Simulation summary

LaYAl₂O₆ (R32), neutral La-site vacancy, 40-atom cell; GGA-PBE; average outward relaxation of the first-neighbor shell around the defect: 0.073 Å; maximum host-atom displacement: 0.095 Å
PtCoOSe(112̄0) slab (R3m), 7.7 Å film; GGA-PBE; electron work function: 4.8 eV
rutile GeO2 (P42/mnm), (101) surface, 4.8 Å film; GGA-PBEsol; EA: 4.9 eV
MgCd4SSe4 (Imm2); PET-OMAD-S (machine-learned potential); heat of formation: -0.7 eV atom⁻¹
ZnGeP2 (P-4m2), neutral Zn-on-Ge antisite, 32-atom cell; GGA-PBEsol; theoretical HOMO-LUMO gap: 0.000 eV
In₂CO (R3m), neutral O interstitial, 28-atom cell; r²SCAN+D3(BJ)-ATM; D(E) averaged from about 0.4 eV below to about 0.4 eV above E_F: 0.169 states/eV per atom
BiSbTe₃ (R3m), 2D slab, 3 layers; r²SCAN+rVV10 (remark: doubtful); EA: 4.4 eV
Ba₃ZrNb₂O₉ (P3̄m1); AM05; D(E) averaged from about 0.4 eV below to about 0.4 eV above E_F: 0.223 states/eV per atom
GaAlNP (R3m); PET-MAD-S 1.6 (machine-learned potential); c44: 55.28 GPa
Sn₂SSeTe₂ (P3m1), I at the Te position (site 1 of 2), 1 in 8; PBE+D3(BJ); D(E) averaged from about 0.4 eV below to about 0.4 eV above E_F: 0.354 states/eV per atom
Ga5AlP3As3 (Pm); PET-MAD-S 1.6 (machine-learned potential); Voigt–Reuss–Hill shear modulus: 44.06 GPa; E_VRH: 109.5 GPa; isotropic Poisson ratio (VRH): 0.243; empirically estimated Vickers hardness: 6.653 GPa; polycrystalline longitudinal sound velocity: 5.397 km/s; isotropic aggregate V_S: 3.145 km/s
ScGe₂InTe₅ (P3m1), Sb at the Te position (site 1 of 5), 5% Sb; rev-vdW-DF2; lattice parameter along the a axis: 4.138 Å; c-axis lattice parameter: 17.58 Å; avg. dopant–NN distance (3 neighbors): 2.775 Å; lattice volume change on a per-atom basis: -0.618 %
In₃Ga₃Se₅Te (Cm), 2D slab, 2 layers; PBE0@PBE (remark: doubtful); ionisation energy: 6.0 eV
Cd₃SSeTe(010) slab (Imm2), 8.9 Å film; GGA-PBEsol; ionisation energy: 5.5 eV
In3AlP2As2 (R3m); DFT-LDA; theoretical HOMO-LUMO gap: 0.113 eV
ScTaNb₂Re₂ (Imm2); PET-OMAD-S (machine-learned potential); heat of formation: -0.1 eV atom⁻¹
Be₂Al₃GaO₈ (Pm), Si at the Al position (site 2 of 3), 1 in 9; PET-OMat-S (machine-learned potential); ΔE_sub: 1.5 eV
MoPb₂ (P3₁12), In at the Pb position, 1 in 18; PET-OMat-S (machine-learned potential); ΔE_sub: -0.7 eV
vacancy-ordered double perovskite cesium tin(IV) bromide(111) slab, 12.5 Å film; vdW-DF-cx (remark: doubtful: it includes the strain energy of another functional's geometry); surface energy γ: 0.2 J/m²
sudovikovite (platinum(IV) selenide), under +2.4% of biaxial strain in the (0001) plane; PBE+D3(BJ); lattice parameter along the a axis: 3.862 Å; c-axis lattice parameter: 4.675 Å; vs measured: unstrained PtSe2 (CdI2 type (C6), P-3m1): a = 3.72, c = 5.06 Å
TiSiGe(110) slab (F222), 8.4 Å film; optB88-vdW; D(E) averaged from about 0.2 eV below to about 0.2 eV above E_F: 0.551 states/eV per atom
AgP₂BiSe₆ (R3̄), 2D slab, 3 layers; DFT-LDA (remark: doubtful); ionisation energy: 5.8 eV
Ag (elemental silver); PET-OMAD-S (machine-learned potential); Voigt–Reuss–Hill shear modulus: 40.63 GPa; E_VRH: 108.8 GPa; c11: 148.2 GPa; c12: 94.60 GPa; c44: 53.71 GPa; vs measured: shear modulus 30.3 GPa (fcc), Young's modulus 82.7 GPa (isotropic), C11 129.8 GPa (fcc, single crystal, 100 K), C12 91.5 GPa (single crystal, 293 K, ultrasonic), C44 46.1 GPa (A1, single crystal, 298 K, adiabatic)
Zn₂InAl₃O₈ (Cm), neutral O-site vacancy (site 2 of 8), 28-atom cell, from the pure elements; r²SCAN (remark: doubtful: it includes the strain energy of another functional's geometry); E_f: 5.4 eV
LaLuO₃ (lanthanum lutetium oxide) (P2₁/m), (001) facet, 13.3 Å film; GGA-PBE; surface energy γ: 1.6 J/m²
Cd2Mg3ZnO6 (Cm); GGA-PBE (remark: doubtful); hole effective mass (harmonic mean over directions): 2.373 m_0
ZrTiSi₄(110) slab (F222), 8.5 Å film; GGA-PBEsol; surface energy γ: 2.3 J/m²
InGa₂AlO₆ (R3), Sn at the Ga position (site 2 of 2), 1 in 8; r²SCAN (remark: doubtful: it includes the strain energy of another functional's geometry); ΔE_sub: 2.8 eV
orthorhombic lanthanum orthotantalate, N at the O position (site 3 of 4), 1 in 16; GGA-PBE; lattice parameter along the a axis: 3.984 Å; b-axis lattice constant: 14.85 Å; c-axis lattice parameter: 5.685 Å; avg. dopant–NN distance: 2.068 Å; lattice volume change on a per-atom basis: -0.205 %
C49 titanium disilicide(100) slab, 3.5 Å film; DFT-LDA; electron work function: 4.6 eV; vs measured: TiSi2 (Fddd): work function 3.95 eV
Hf2Ti2CN3 (R-3m), neutral N vacancy (next to 3 Hf and 3 Ti), 32-atom cell, from the pure elements; rSCAN (remark: doubtful: it includes the strain energy of another functional's geometry); E_f: 3.3 eV
BeZnSTe(112̄0) slab (R3m), 7.8 Å film; HSE06@PBE; theoretical band-gap energy: 2.8 eV